Within DD-r2SCANH, a neutral Te monovacancy in BaIn2Te4 (space group P4/nbm, no. 125) (cell size N_atoms = 28) is found to have a theoretical widest band gap in the vicinity of the Fermi level of 1.607 eV and a theoretical energy gap between occupied and unoccupied states of 1.607 eV. Within PBEsol, BeZn3Te4 (space group P3m1) is found to have a theoretical widest band gap in the vicinity of the Fermi level of 1.547 eV and a theoretical energy gap between occupied and unoccupied states of 1.547 eV. Within PBEsol, a neutral Hg monovacancy (site 2 of 2) in CdHg2Zn3Se6 (space group Pmm2, no. 25) (cell size N_atoms = 24) is found to have a theoretical widest band gap in the vicinity of the Fermi level of 0.471 eV and a theoretical energy gap between occupied and unoccupied states of 0.000 eV. N at the S position in ordered Hf0.5Ti0.5SSe (space group C2/m, no. 12) (1 out of 12) was studied in r2SCAN+D3(BJ), where its theoretical widest band gap in the vicinity of the Fermi level equals 0.237 eV and its theoretical energy gap between occupied and unoccupied states equals 0.000 eV. A neutral Cs vacancy in CsKCd2P2 (space group P-3m1) (24-atom cell) was studied in HSE06, where its theoretical widest band gap in the vicinity of the Fermi level equals 1.091 eV and its theoretical energy gap between occupied and unoccupied states equals 0.000 eV. In substituting for Al (next to 2 As and 2 Sb) in GaAl4As4Sb (space group F222) (1 in 12) was studied in r2SCAN, where its theoretical widest band gap in the vicinity of the Fermi level equals 1.145 eV and its theoretical energy gap between occupied and unoccupied states equals 1.145 eV. Within PBEsol, Na5CuO2Te (space group P4/mmm, no. 123) is found to have a theoretical widest band gap in the vicinity of the Fermi level of 1.406 eV and a theoretical energy gap between occupied and unoccupied states of 1.406 eV. A neutral Te-on-Zn antisite defect (site 4 of 6) in Zn6S3Se2Te (space group P3m1, no. 156) (cell size N_atoms = 36) was studied in PBEsol, where its theoretical widest band gap in the vicinity of the Fermi level equals 0.406 eV and its theoretical energy gap between occupied and unoccupied states equals 0.406 eV.